Relaxed structures from a DFT study of Mo substituting for Co at the coincidence interface of Si-terminated CoSi2(111) with N-terminated WC-type TaN(0001)

They can include metastable forms and reference structures, such as a clean host or a free molecule. Learned potentials proposed many of the starting structures, and made any amorphous part.

A periodic cell (Co34MoN48Si70Ta36), relaxed in r2SCAN with the first 45 atoms held:
189
Lattice="9.3964 3.255 0 -7.5171 6.51 0 -0.7754 0.2275 25.0582" pbc="T T T"
Ta 1.243 6.477 20.294
Ta -1.62 7.061 20.345
Ta -4.402 7.584 20.32
Ta 0.317 9.251 20.282
Ta 0.34 1.654 20.4
Ta -2.516 2.176 20.389
Ta 5.021 3.206 20.403
Ta 2.19 3.766 20.399
Ta -0.641 4.386 20.411
Ta -3.502 4.877 20.402
Ta -6.312 5.417 20.385
Ta 4.037 5.917 20.4
N -1.221 1.073 21.616
N 5.325 4.849 21.649
N 1.466 8.096 21.562
N -2.223 3.815 21.657
N -5.101 4.271 21.656
N -0.349 6.086 21.668
N -5.903 7.038 21.727
N -1.121 8.677 21.718
N 3.455 2.626 21.77
N 0.604 3.313 21.799
N 2.375 5.402 21.755
N -3.159 6.54 21.75
Si 0.085 7.573 22.545
Si -4.241 7.507 22.83
Si 1.646 4.193 22.98
Si -0.588 0.895 23.198
Si -2.207 4.074 23.346
Si 5.314 4.475 23.313
Si 3.679 7.435 23.266
Co -2.213 6.383 23.612
Co -6.064 6.495 23.664
Co 6.92 2.899 23.793
Co 3.489 3.047 23.754
Co 1.75 6.306 23.801
Co -0.223 3.015 23.899
Co -4.011 3.235 24.411
Si -0.274 5.268 24.539
Si -4.089 5.486 24.519
Si 1.522 8.485 24.531
Si -2.158 1.924 24.7
Si 1.625 2.029 24.684
Si 3.479 5.184 24.723
Si -2.314 8.387 24.719
Si -5.257 6.039 0.983
Si -1.427 6.005 0.983
Si 2.292 6.014 1.03
Si 0.362 9.229 1.048
Si 0.426 2.751 1.107
Si 4.162 2.761 1.092
Si 5.983 5.891 1.447
Co -3.349 4.88 1.679
Co 0.398 4.926 1.783
Co 2.27 8.19 1.752
Co -1.472 1.617 1.887
Co 2.294 1.638 1.86
Co 4.09 4.876 1.938
Co -1.515 8.132 1.868
Si 0.408 0.554 2.624
Si -1.47 3.828 2.616
Si -3.382 7.025 2.61
Si 0.397 7.082 2.576
Si 4.104 7.108 2.606
Si 2.217 3.798 2.659
Si 6.006 3.752 2.698
Si -3.423 4.862 4.063
Si 0.326 4.857 4.116
Si 2.226 8.145 4.094
Si -1.568 1.585 4.185
Si 2.203 1.613 4.155
Si 4.056 4.846 4.212
Si -1.558 8.123 4.162
Co 0.36 7.042 4.85
Co 0.316 0.532 4.928
Co -1.58 3.751 4.904
Co -3.455 7.015 4.894
Co 4.099 7.053 4.88
Co 2.167 3.757 4.957
Co 5.931 3.774 4.984
Si -1.54 5.956 5.538
Si 0.29 2.674 5.734
Si 4.053 2.674 5.717
Si -5.348 5.945 5.68
Si 5.923 5.93 5.746
Si 2.214 5.953 5.651
Si 0.311 9.198 5.668
Si 0.331 7.048 7.119
Si 0.233 0.512 7.223
Si -1.639 3.683 7.173
Si 2.159 3.687 7.221
Si 4.007 7.01 7.152
Si -3.545 7.051 7.159
Si 5.865 3.75 7.268
Co -1.593 5.958 7.781
Co -5.443 5.909 8.018
Co 2.23 5.889 7.97
Co 0.251 9.156 7.976
Co 3.983 2.628 8.075
Co 0.204 2.672 8.125
Co 5.821 5.919 8.177
Si -3.466 4.909 8.341
Si 0.299 4.917 8.35
Si -1.636 8.061 8.737
Si -1.7 1.5 8.823
Si 2.077 8.008 8.791
Si 2.118 1.521 8.854
Si 3.939 4.717 8.934
Si -1.793 5.865 10.05
Si 0.18 9.02 10.218
Si 0.172 2.175 10.317
Si 1.957 5.681 10.257
Si -5.616 5.776 10.295
Si 3.94 2.436 10.357
Co -0.103 4.435 10.398
Co -3.638 4.558 10.442
Si 5.735 5.546 10.446
Co -1.622 7.917 11.065
Co -1.685 1.3 11.18
Co 1.868 7.814 11.165
Co 2.104 1.297 11.261
Si -1.896 3.635 11.566
Si 0.004 6.373 11.604
Si -3.518 6.566 11.58
Si 4.04 7.048 11.687
Si 1.33 3.528 11.776
Mo 3.59 4.478 11.881
Si 5.948 3.559 12.039
Si -7.47 6.585 12.238
N -6.035 7.102 13.143
N 1.626 8.249 13.146
N -1.193 1.049 13.154
N -1.281 8.742 13.165
N 3.457 2.796 13.335
N 0.661 3.305 13.337
N -2.142 3.801 13.255
N -5.008 4.314 13.293
N 5.341 4.776 13.269
N -0.265 6.005 13.258
N -3.159 6.495 13.251
N 2.521 5.457 13.357
Ta -2.467 2.157 14.532
Ta -3.429 4.876 14.532
Ta 1.286 6.565 14.523
Ta -1.57 7.076 14.508
Ta -4.399 7.62 14.499
Ta 0.311 9.219 14.529
Ta 0.319 1.671 14.572
Ta 5.004 3.232 14.642
Ta 2.222 3.823 14.607
Ta -0.616 4.375 14.553
Ta -6.23 5.439 14.552
Ta 4.11 5.948 14.591
N -1.248 1.099 16.024
N -2.185 3.798 16.016
N -5.003 4.336 16.029
N -0.305 5.988 16.001
N -3.139 6.516 15.996
N -5.951 7.071 16.02
N 1.581 8.153 16.011
N -1.245 8.671 16.03
N 3.444 2.711 16.068
N 0.631 3.276 16.053
N 5.345 4.879 16.062
N 2.53 5.44 16.061
Ta 1.252 6.516 17.437
Ta -1.574 7.051 17.436
Ta -4.391 7.591 17.446
Ta 0.315 9.231 17.434
Ta 0.311 1.64 17.47
Ta -2.503 2.181 17.471
Ta 5.013 3.255 17.488
Ta 2.191 3.802 17.49
Ta -0.633 4.35 17.468
Ta -3.45 4.881 17.461
Ta -6.264 5.429 17.453
Ta 4.077 5.968 17.488
N 1.562 8.138 18.847
N -1.245 1.108 18.885
N 3.445 2.708 18.907
N 0.617 3.272 18.921
N -2.204 3.814 18.92
N -5.035 4.336 18.914
N 5.324 4.872 18.924
N 2.5 5.411 18.896
N -0.334 5.978 18.87
N -3.15 6.499 18.881
N -5.969 7.048 18.895
N -1.257 8.673 18.872

A periodic cell (Co34MoN48Si70Ta36), relaxed in r2SCAN with the first 45 atoms held:
189
Lattice="9.3964 3.255 0 -7.5171 6.51 0 -0.7754 0.2275 25.0582" pbc="T T T"
Ta 1.243 6.477 20.294
Ta -1.62 7.061 20.345
Ta -4.402 7.584 20.32
Ta 0.317 9.251 20.282
Ta 0.34 1.654 20.4
Ta -2.516 2.176 20.389
Ta 5.021 3.206 20.403
Ta 2.19 3.766 20.399
Ta -0.641 4.386 20.411
Ta -3.502 4.877 20.402
Ta -6.312 5.417 20.385
Ta 4.037 5.917 20.4
N -1.221 1.073 21.616
N 5.325 4.849 21.649
N 1.466 8.096 21.562
N -2.223 3.815 21.657
N -5.101 4.271 21.656
N -0.349 6.086 21.668
N -5.903 7.038 21.727
N -1.121 8.677 21.718
N 3.455 2.626 21.77
N 0.604 3.313 21.799
N 2.375 5.402 21.755
N -3.159 6.54 21.75
Si 0.085 7.573 22.545
Si -4.241 7.507 22.83
Si 1.646 4.193 22.98
Si -0.588 0.895 23.198
Si -2.207 4.074 23.346
Si 5.314 4.475 23.313
Si 3.679 7.435 23.266
Co -2.213 6.383 23.612
Co -6.064 6.495 23.664
Co 6.92 2.899 23.793
Co 3.489 3.047 23.754
Co 1.75 6.306 23.801
Co -0.223 3.015 23.899
Co -4.011 3.235 24.411
Si -0.274 5.268 24.539
Si -4.089 5.486 24.519
Si 1.522 8.485 24.531
Si -2.158 1.924 24.7
Si 1.625 2.029 24.684
Si 3.479 5.184 24.723
Si -2.314 8.387 24.719
Si 7.903 2.761 1.047
Si -1.406 6.042 0.985
Si -5.233 6.081 0.988
Si 2.32 6.065 1.029
Si 0.448 2.797 1.103
Si 4.183 2.804 1.092
Si 6.023 5.954 1.457
Co -3.321 4.938 1.697
Co 0.432 4.978 1.778
Co 2.298 8.243 1.761
Co -1.442 1.664 1.888
Co 2.32 1.69 1.865
Co 4.126 4.934 1.936
Co -1.488 8.182 1.869
Si 0.442 0.618 2.644
Si -1.428 3.885 2.618
Si -3.351 7.093 2.619
Si 0.431 7.139 2.569
Si 4.14 7.17 2.624
Si 6.043 3.814 2.697
Si 2.254 3.86 2.654
Si -3.358 4.964 4.076
Si 0.396 4.964 4.106
Si 2.292 8.257 4.106
Si -1.497 1.689 4.186
Si 2.263 1.719 4.162
Si 4.123 4.975 4.212
Si -1.503 8.236 4.167
Co 0.421 7.16 4.836
Co -1.494 3.857 4.899
Co -3.394 7.131 4.907
Co 4.17 7.182 4.909
Co 0.392 0.648 4.961
Co 2.236 3.873 4.954
Co 5.995 3.895 4.986
Si -1.465 6.061 5.505
Si 2.277 6.078 5.636
Si 4.119 2.807 5.724
Si -5.277 6.077 5.739
Si 6.011 6.061 5.744
Si 0.382 9.323 5.669
Si 0.374 2.799 5.76
Si 0.425 7.224 7.113
Si -1.517 3.849 7.166
Si 2.241 3.875 7.226
Si -3.473 7.244 7.177
Si 4.109 7.178 7.179
Si 0.347 0.679 7.267
Si 5.966 3.929 7.267
Co -1.506 6.155 7.726
Co 2.296 6.088 7.929
Co 0.341 9.338 7.976
Co 4.074 2.825 8.088
Co -5.32 6.09 8.13
Co -3.442 2.851 8.159
Co 0.323 2.854 8.181
Si -3.324 5.085 8.309
Si 0.353 5.106 8.386
Si -1.546 8.22 8.728
Si 2.176 8.195 8.803
Si -1.568 1.676 8.857
Si 4.053 4.954 8.862
Si 2.214 1.744 8.968
Si -1.645 5.988 10.007
Si 2.118 5.931 10.185
Si 0.276 9.2 10.201
Si 4.141 2.759 10.347
Si 0.281 2.464 10.45
Co -3.594 4.781 10.4
Si 5.866 5.755 10.411
Si -5.526 6.085 10.396
Co 0.122 4.679 10.482
Co -1.523 8.077 11.057
Co -1.631 1.455 11.203
Co 1.933 7.976 11.162
Co 3.897 4.934 11.396
Si -1.798 3.817 11.529
Si 0.077 6.577 11.647
Si -3.339 6.691 11.602
Si 4.095 7.193 11.624
Mo 2.292 1.839 11.816
Si 5.947 3.649 11.998
Si 1.534 4.233 12.066
Si -7.478 6.626 12.256
N -1.293 8.739 13.105
N -1.192 1.05 13.161
N -2.132 3.816 13.226
N 5.263 4.75 13.175
N 2.445 5.273 13.182
N 1.599 8.238 13.152
N 0.71 3.256 13.285
N -5.029 4.294 13.277
N -0.28 6.028 13.251
N -3.146 6.45 13.289
N -6.053 7.036 13.253
N 3.387 2.628 13.368
Ta -2.505 2.154 14.492
Ta -0.61 4.354 14.543
Ta -3.446 4.835 14.529
Ta 4.064 5.901 14.519
Ta 1.277 6.529 14.515
Ta -1.571 7.061 14.518
Ta 0.287 9.21 14.517
Ta 0.299 1.653 14.604
Ta 4.963 3.2 14.578
Ta -6.262 5.388 14.571
Ta -4.412 7.538 14.587
Ta 2.211 3.762 14.661
N -1.272 1.087 16.013
N -2.194 3.779 16.002
N -5.02 4.301 16.015
N 5.317 4.863 16.015
N 2.509 5.417 16.035
N -0.313 5.97 15.999
N -3.139 6.482 16.017
N 1.56 8.131 16.009
N -1.265 8.665 16.015
N 3.438 2.677 16.078
N 0.613 3.256 16.068
N -5.979 7.038 16.055
Ta 1.243 6.5 17.433
Ta -1.58 7.038 17.438
Ta 0.301 9.218 17.429
Ta 0.296 1.625 17.481
Ta -2.519 2.166 17.455
Ta 5.006 3.243 17.473
Ta 2.182 3.786 17.497
Ta -0.645 4.336 17.468
Ta -3.459 4.86 17.461
Ta -6.276 5.406 17.46
Ta 4.066 5.95 17.465
Ta -4.4 7.571 17.47
N 1.552 8.128 18.846
N -1.258 1.101 18.883
N 3.444 2.702 18.909
N 0.61 3.266 18.924
N -2.211 3.802 18.916
N -5.039 4.321 18.911
N 5.317 4.863 18.915
N 2.496 5.404 18.892
N -0.337 5.969 18.87
N -3.151 6.486 18.885
N -5.977 7.037 18.902
N -1.263 8.668 18.869

A periodic cell (Co34MoN48Si70Ta36), relaxed in r2SCAN with the first 45 atoms held:
189
Lattice="9.3964 3.255 0 -7.5171 6.51 0 -0.7754 0.2275 25.0582" pbc="T T T"
Ta 1.243 6.477 20.294
Ta -1.62 7.061 20.345
Ta -4.402 7.584 20.32
Ta 0.317 9.251 20.282
Ta 0.34 1.654 20.4
Ta -2.516 2.176 20.389
Ta 5.021 3.206 20.403
Ta 2.19 3.766 20.399
Ta -0.641 4.386 20.411
Ta -3.502 4.877 20.402
Ta -6.312 5.417 20.385
Ta 4.037 5.917 20.4
N -1.221 1.073 21.616
N 5.325 4.849 21.649
N 1.466 8.096 21.562
N -2.223 3.815 21.657
N -5.101 4.271 21.656
N -0.349 6.086 21.668
N -5.903 7.038 21.727
N -1.121 8.677 21.718
N 3.455 2.626 21.77
N 0.604 3.313 21.799
N 2.375 5.402 21.755
N -3.159 6.54 21.75
Si 0.085 7.573 22.545
Si -4.241 7.507 22.83
Si 1.646 4.193 22.98
Si -0.588 0.895 23.198
Si -2.207 4.074 23.346
Si 5.314 4.475 23.313
Si 3.679 7.435 23.266
Co -2.213 6.383 23.612
Co -6.064 6.495 23.664
Co 6.92 2.899 23.793
Co 3.489 3.047 23.754
Co 1.75 6.306 23.801
Co -0.223 3.015 23.899
Co -4.011 3.235 24.411
Si -0.274 5.268 24.539
Si -4.089 5.486 24.519
Si 1.522 8.485 24.531
Si -2.158 1.924 24.7
Si 1.625 2.029 24.684
Si 3.479 5.184 24.723
Si -2.314 8.387 24.719
Si -5.23 6.034 0.99
Si -1.4 5.998 0.986
Si 2.326 6.012 1.031
Si 0.393 9.22 1.049
Si 0.458 2.74 1.109
Si 4.194 2.755 1.093
Si 6.042 5.885 1.451
Co -3.319 4.875 1.69
Co 0.439 4.923 1.78
Co 2.303 8.181 1.76
Co -1.422 1.601 1.897
Co 2.336 1.633 1.867
Co 4.138 4.878 1.935
Co -1.478 8.122 1.875
Si 0.462 0.544 2.64
Si -1.419 3.825 2.614
Si 2.266 3.796 2.643
Si -3.339 7.017 2.64
Si 0.434 7.072 2.603
Si 4.15 7.101 2.627
Si 6.057 3.744 2.699
Si -3.349 4.852 4.087
Si 0.411 4.862 4.114
Si 2.296 8.127 4.104
Si -1.476 1.57 4.194
Si 2.293 1.593 4.166
Si 4.151 4.845 4.211
Si -1.474 8.093 4.175
Co 0.416 0.501 4.944
Co -1.471 3.759 4.891
Co 2.268 3.758 4.931
Co -3.363 7 4.936
Co 0.441 7.025 4.894
Co 4.161 7.038 4.916
Co 6.019 3.751 4.981
Si -1.45 5.937 5.627
Si 0.396 2.658 5.711
Si 4.146 2.66 5.738
Si -5.243 5.927 5.73
Si 2.287 5.934 5.707
Si 6.04 5.933 5.687
Si 0.403 9.18 5.682
Si 0.379 0.47 7.226
Si -1.45 3.688 7.158
Si 2.257 3.715 7.162
Si -3.381 7.039 7.209
Si 0.441 7.019 7.176
Si 4.113 6.963 7.195
Si 5.998 3.708 7.252
Co -1.439 5.932 7.91
Co 6.038 5.904 8.026
Co 0.374 9.162 7.984
Co 0.396 2.617 8.067
Co 4.084 2.652 8.127
Co -5.273 5.849 8.101
Co 2.286 5.854 8.063
Si -3.299 4.841 8.367
Si 0.33 4.833 8.607
Si 2.241 1.428 8.821
Si -1.499 1.534 8.796
Si 4.216 4.846 8.781
Si 2.189 8.035 8.804
Si -1.511 8.073 8.772
Mo 2.193 3.7 9.847
Si -1.546 5.834 10.17
Si 0.29 9.171 10.225
Si 5.986 5.743 10.293
Si 0.242 2.447 10.424
Si -5.546 5.908 10.373
Si 2.304 6.007 10.383
Si 4.228 2.54 10.483
Co -3.541 4.777 10.49
Co -1.456 7.993 11.096
Co -1.55 1.483 11.174
Co 1.933 7.97 11.193
Co 4.2 4.881 11.299
Co 2.219 1.387 11.397
Si -1.83 3.757 11.591
Si -3.379 6.73 11.597
Si 0.168 6.51 11.654
Si 4.153 7.124 11.654
Si 6.037 3.644 11.987
Si -7.461 6.654 12.25
Si 2.077 3.808 12.292
N 5.294 4.8 13.136
N -1.274 8.773 13.115
N -1.196 1.082 13.154
N -0.245 6.007 13.23
N -6.034 7.109 13.152
N 1.606 8.267 13.156
N 3.273 2.779 13.269
N 0.691 3.34 13.316
N -2.16 3.832 13.259
N -5.024 4.308 13.288
N 2.458 5.303 13.284
N -3.16 6.509 13.27
Ta -2.508 2.172 14.501
Ta 4.948 3.233 14.541
Ta -0.617 4.38 14.54
Ta -3.451 4.884 14.537
Ta -6.246 5.435 14.549
Ta 4.065 5.928 14.535
Ta 1.286 6.558 14.524
Ta -1.57 7.09 14.492
Ta -4.427 7.611 14.521
Ta 0.293 9.238 14.518
Ta 0.302 1.696 14.572
Ta 2.175 3.809 14.744
N -1.271 1.107 16.012
N -2.202 3.801 16.008
N -5.02 4.33 16.016
N 5.314 4.877 16.013
N -0.315 5.992 15.994
N -3.144 6.519 15.994
N -5.968 7.073 16.026
N 1.565 8.159 16.004
N -1.271 8.688 15.995
N 3.439 2.698 16.072
N 0.594 3.273 16.089
N 2.51 5.454 16.067
Ta -6.275 5.429 17.45
Ta 1.24 6.523 17.437
Ta -1.583 7.057 17.427
Ta 0.3 9.236 17.424
Ta 0.294 1.637 17.476
Ta -2.521 2.181 17.455
Ta 5.004 3.258 17.463
Ta 2.18 3.802 17.518
Ta -0.652 4.353 17.471
Ta -3.461 4.882 17.457
Ta 4.067 5.97 17.472
Ta -4.399 7.589 17.45
N 1.554 8.141 18.844
N -1.258 1.109 18.882
N 3.446 2.707 18.907
N 0.606 3.272 18.928
N -2.214 3.812 18.917
N -5.041 4.334 18.91
N 5.316 4.871 18.914
N 2.497 5.417 18.897
N -0.34 5.981 18.869
N -3.153 6.499 18.879
N -5.976 7.048 18.896
N -1.265 8.678 18.865

A periodic cell (Co34MoN48Si70Ta36), relaxed in r2SCAN with the first 45 atoms held:
189
Lattice="9.3964 3.255 0 -7.5171 6.51 0 -0.7754 0.2275 25.0582" pbc="T T T"
Ta 1.243 6.477 20.294
Ta -1.62 7.061 20.345
Ta -4.402 7.584 20.32
Ta 0.317 9.251 20.282
Ta 0.34 1.654 20.4
Ta -2.516 2.176 20.389
Ta 5.021 3.206 20.403
Ta 2.19 3.766 20.399
Ta -0.641 4.386 20.411
Ta -3.502 4.877 20.402
Ta -6.312 5.417 20.385
Ta 4.037 5.917 20.4
N -1.221 1.073 21.616
N 5.325 4.849 21.649
N 1.466 8.096 21.562
N -2.223 3.815 21.657
N -5.101 4.271 21.656
N -0.349 6.086 21.668
N -5.903 7.038 21.727
N -1.121 8.677 21.718
N 3.455 2.626 21.77
N 0.604 3.313 21.799
N 2.375 5.402 21.755
N -3.159 6.54 21.75
Si 0.085 7.573 22.545
Si -4.241 7.507 22.83
Si 1.646 4.193 22.98
Si -0.588 0.895 23.198
Si -2.207 4.074 23.346
Si 5.314 4.475 23.313
Si 3.679 7.435 23.266
Co -2.213 6.383 23.612
Co -6.064 6.495 23.664
Co 6.92 2.899 23.793
Co 3.489 3.047 23.754
Co 1.75 6.306 23.801
Co -0.223 3.015 23.899
Co -4.011 3.235 24.411
Si -0.274 5.268 24.539
Si -4.089 5.486 24.519
Si 1.522 8.485 24.531
Si -2.158 1.924 24.7
Si 1.625 2.029 24.684
Si 3.479 5.184 24.723
Si -2.314 8.387 24.719
Si -5.258 5.986 0.988
Si -1.421 5.957 0.983
Si 2.297 5.96 1.032
Si 0.439 2.692 1.113
Si 4.17 2.71 1.096
Si 0.366 9.176 1.052
Si 6.001 5.819 1.438
Co -3.346 4.811 1.673
Co 0.408 4.87 1.787
Co 2.266 8.125 1.764
Co -1.453 1.556 1.892
Co 2.309 1.575 1.866
Co 4.098 4.819 1.94
Co -1.51 8.066 1.876
Si 0.422 0.482 2.627
Si -1.456 3.764 2.611
Si -3.372 6.941 2.628
Si 0.391 7.007 2.619
Si 4.108 7.04 2.591
Si 2.228 3.728 2.66
Si 6.021 3.679 2.687
Si -3.41 4.729 4.072
Si 0.342 4.745 4.128
Si 2.209 7.998 4.114
Si -1.538 1.46 4.192
Si 2.231 1.474 4.166
Si 4.075 4.698 4.215
Si -1.547 7.966 4.176
Co 0.341 0.376 4.919
Co -1.546 3.647 4.9
Co -3.426 6.848 4.918
Co 0.342 6.89 4.928
Co 4.083 6.895 4.869
Co 2.189 3.629 4.953
Co 5.958 3.624 4.953
Si 0.313 2.535 5.696
Si 4.069 2.508 5.69
Si -5.322 5.791 5.688
Si -1.543 5.788 5.705
Si 2.186 5.785 5.718
Si 5.974 5.799 5.673
Si 0.329 9.05 5.681
Si 4.035 6.793 7.11
Si 0.287 0.301 7.202
Si -1.578 3.526 7.191
Si 2.137 3.548 7.225
Si 5.899 3.53 7.221
Si -3.488 6.776 7.199
Si 0.274 6.799 7.227
Co 0.283 2.444 8.014
Co 3.998 2.382 8.003
Co -5.394 5.67 8.011
Co 5.905 5.704 7.994
Co 0.249 8.991 7.983
Co -1.594 5.692 8.05
Co 2.152 5.712 8.069
Si -3.442 4.643 8.605
Si 4.03 4.471 8.666
Si 2.13 1.324 8.803
Si -1.591 1.366 8.774
Si 0.259 4.572 8.812
Si -1.613 7.888 8.771
Si 2.016 7.93 8.757
Mo 4.016 6.75 9.712
Si 0.309 2.324 10.273
Si 3.952 2.345 10.309
Si 5.989 5.452 10.287
Si -1.651 5.659 10.297
Si -5.534 5.754 10.325
Si 0.208 9.018 10.261
Si 1.937 5.472 10.398
Co 3.969 4.466 10.921
Co 1.966 7.818 11.124
Co -1.597 7.893 11.051
Co 2.09 1.18 11.19
Co -1.565 1.338 11.179
Co 0.142 4.358 11.248
Si -1.945 3.604 11.603
Si -3.45 6.666 11.597
Si 0.14 6.657 11.664
Si 2.222 3.29 12.015
Si 5.84 3.634 12.005
Si 3.594 6.542 12.158
Si -7.439 6.603 12.205
N -1.169 1.094 13.129
N -6.02 7.129 13.143
N 1.636 8.287 13.118
N -1.298 8.79 13.123
N 0.755 3.394 13.151
N -0.226 6.084 13.237
N 3.376 2.825 13.311
N -2.195 3.824 13.263
N -5 4.309 13.292
N 5.357 4.834 13.268
N 2.624 5.562 13.295
N -3.179 6.527 13.265
Ta 0.324 1.73 14.522
Ta -2.466 2.188 14.531
Ta -0.583 4.408 14.498
Ta -3.438 4.9 14.539
Ta -6.224 5.468 14.547
Ta 1.294 6.592 14.543
Ta -1.577 7.107 14.49
Ta -4.42 7.643 14.52
Ta 0.308 9.256 14.499
Ta 4.977 3.264 14.591
Ta 2.208 3.91 14.62
Ta 4.145 5.973 14.657
N -1.241 1.122 16.006
N 0.627 3.312 16.029
N -2.179 3.826 16.004
N -0.308 6.007 15.987
N -3.137 6.541 15.994
N -5.956 7.098 16.013
N 1.581 8.185 16.006
N -1.253 8.699 16.002
N 3.43 2.741 16.054
N -5 4.369 16.05
N 5.354 4.886 16.068
N 2.524 5.478 16.072
Ta 1.248 6.538 17.439
Ta -1.574 7.07 17.427
Ta -4.392 7.612 17.444
Ta 0.314 9.251 17.422
Ta 0.31 1.66 17.455
Ta -2.498 2.196 17.468
Ta 5.012 3.269 17.477
Ta 2.187 3.821 17.487
Ta -0.634 4.368 17.454
Ta -3.445 4.9 17.463
Ta -6.265 5.451 17.455
Ta 4.08 5.985 17.503
N 1.56 8.151 18.845
N -1.244 1.117 18.88
N 3.445 2.719 18.904
N 0.616 3.282 18.916
N -2.202 3.822 18.917
N -5.035 4.348 18.917
N 5.326 4.877 18.923
N 2.498 5.421 18.896
N -0.336 5.988 18.865
N -3.149 6.511 18.878
N -5.971 7.063 18.892
N -1.258 8.684 18.866

A periodic cell (Co34MoN48Si70Ta36), relaxed in r2SCAN with the first 45 atoms held:
189
Lattice="9.3964 3.255 0 -7.5171 6.51 0 -0.7754 0.2275 25.0582" pbc="T T T"
Ta 1.243 6.477 20.294
Ta -1.62 7.061 20.345
Ta -4.402 7.584 20.32
Ta 0.317 9.251 20.282
Ta 0.34 1.654 20.4
Ta -2.516 2.176 20.389
Ta 5.021 3.206 20.403
Ta 2.19 3.766 20.399
Ta -0.641 4.386 20.411
Ta -3.502 4.877 20.402
Ta -6.312 5.417 20.385
Ta 4.037 5.917 20.4
N -1.221 1.073 21.616
N 5.325 4.849 21.649
N 1.466 8.096 21.562
N -2.223 3.815 21.657
N -5.101 4.271 21.656
N -0.349 6.086 21.668
N -5.903 7.038 21.727
N -1.121 8.677 21.718
N 3.455 2.626 21.77
N 0.604 3.313 21.799
N 2.375 5.402 21.755
N -3.159 6.54 21.75
Si 0.085 7.573 22.545
Si -4.241 7.507 22.83
Si 1.646 4.193 22.98
Si -0.588 0.895 23.198
Si -2.207 4.074 23.346
Si 5.314 4.475 23.313
Si 3.679 7.435 23.266
Co -2.213 6.383 23.612
Co -6.064 6.495 23.664
Co 6.92 2.899 23.793
Co 3.489 3.047 23.754
Co 1.75 6.306 23.801
Co -0.223 3.015 23.899
Co -4.011 3.235 24.411
Si -0.274 5.268 24.539
Si -4.089 5.486 24.519
Si 1.522 8.485 24.531
Si -2.158 1.924 24.7
Si 1.625 2.029 24.684
Si 3.479 5.184 24.723
Si -2.314 8.387 24.719
Si -1.389 6.025 0.984
Si -5.218 6.072 0.991
Si 2.335 6.055 1.03
Si 0.401 9.257 1.044
Si 0.465 2.782 1.106
Si 4.195 2.792 1.091
Si 6.049 5.94 1.457
Co -3.303 4.922 1.701
Co 0.454 4.962 1.781
Co 2.314 8.231 1.761
Co -1.418 1.644 1.89
Co 2.341 1.678 1.866
Co 4.146 4.923 1.931
Co -1.47 8.16 1.865
Si -1.401 3.867 2.619
Si -3.331 7.075 2.632
Si 0.449 7.12 2.576
Si 4.159 7.153 2.623
Si 0.469 0.601 2.652
Si 2.279 3.845 2.67
Si 6.065 3.789 2.666
Si -3.32 4.939 4.084
Si 0.439 4.939 4.111
Si 2.32 8.227 4.104
Si -1.452 1.658 4.18
Si 2.3 1.692 4.16
Si 4.15 4.948 4.207
Si -1.469 8.186 4.157
Co -1.439 3.828 4.903
Co 6.028 3.845 4.93
Co -3.36 7.105 4.929
Co 0.457 7.124 4.853
Co 4.194 7.159 4.91
Co 0.438 0.615 4.975
Co 2.28 3.844 4.982
Si -1.434 6.029 5.537
Si 4.155 2.762 5.745
Si -5.223 6.038 5.748
Si 2.314 6.045 5.665
Si 6.049 6.026 5.676
Si 0.422 9.283 5.657
Si 0.433 2.764 5.763
Si 0.448 7.158 7.125
Si -1.449 3.801 7.162
Si 6.022 3.829 7.152
Si 4.159 7.133 7.177
Si -3.401 7.165 7.206
Si 0.425 0.6 7.251
Si 2.302 3.839 7.254
Co -1.456 6.04 7.776
Co 6.007 5.987 8.011
Co 2.307 6.07 7.978
Co 0.384 9.287 7.969
Co 4.168 2.785 8.152
Co -5.237 6.046 8.166
Co 0.436 2.782 8.253
Si -3.279 4.938 8.394
Si 0.407 5.042 8.495
Si -1.427 1.704 8.646
Si -1.466 8.086 8.706
Si 4.028 4.999 8.831
Si 2.265 8.167 8.808
Si 2.329 1.703 8.933
Mo 6.058 3.934 9.808
Si -1.526 5.996 10.064
Si 0.442 9.069 10.173
Si 2.178 5.95 10.305
Si -5.482 6.146 10.431
Si 5.819 6.165 10.386
Si 0.381 2.399 10.51
Si 4.048 2.695 10.511
Co -3.552 5.032 10.519
Co 0.247 4.601 10.622
Co -1.403 8.042 11.067
Co 1.979 8.127 11.273
Co 3.994 5.061 11.439
Co 2.439 1.653 11.627
Si -1.76 3.99 11.585
Si 0.178 6.574 11.741
Si -3.216 6.867 11.659
Si 4.071 7.309 11.657
Si 0.107 0.555 11.994
Si 1.81 3.904 12.15
Si 6.471 3.796 12.248
N -1.319 0.978 13.046
N 5.328 4.796 13.144
N -1.276 8.742 13.099
N -2.142 3.818 13.246
N 2.488 5.256 13.18
N -6.114 7.101 13.198
N 1.575 8.126 13.232
N 3.264 2.677 13.253
N -5.014 4.322 13.305
N -0.298 6.009 13.294
N -3.143 6.5 13.313
N 0.65 3.296 13.368
Ta -2.513 2.178 14.526
Ta 4.945 3.21 14.516
Ta -3.458 4.867 14.547
Ta -6.279 5.413 14.537
Ta 4.082 5.905 14.516
Ta 1.286 6.504 14.527
Ta -1.577 7.076 14.539
Ta -4.452 7.585 14.536
Ta 0.307 9.181 14.527
Ta 0.261 1.665 14.594
Ta -0.625 4.361 14.574
Ta 2.181 3.773 14.684
N -1.286 1.084 16.024
N -2.209 3.787 16.02
N -5.026 4.314 16.012
N 5.31 4.863 16.01
N 2.518 5.421 16.048
N -0.322 5.974 16.022
N -3.154 6.502 16.011
N -5.99 7.055 16.029
N 1.561 8.128 16.003
N -1.278 8.677 16.008
N 3.431 2.678 16.053
N 0.601 3.252 16.085
Ta -6.28 5.414 17.45
Ta 1.241 6.503 17.438
Ta -1.588 7.045 17.441
Ta 0.294 9.22 17.428
Ta 0.288 1.625 17.481
Ta -2.527 2.167 17.463
Ta 4.998 3.246 17.459
Ta 2.179 3.788 17.503
Ta -0.653 4.34 17.482
Ta -3.468 4.87 17.463
Ta 4.063 5.956 17.466
Ta -4.408 7.578 17.454
N 1.552 8.131 18.845
N -1.262 1.101 18.885
N 3.443 2.702 18.905
N 0.607 3.266 18.927
N -2.216 3.806 18.921
N -5.044 4.326 18.909
N 5.313 4.863 18.914
N 2.495 5.406 18.894
N -0.34 5.973 18.873
N -3.157 6.492 18.884
N -5.979 7.04 18.897
N -1.268 8.673 18.868
